First-principles data

Ti5V3O16 (space group P1) by DFT-r2SCAN -> E_form -3.05 eV/atom
MgHg2S3 (space group Imm2) by DFT-PBEsol -> E_form -0.59 eV/atom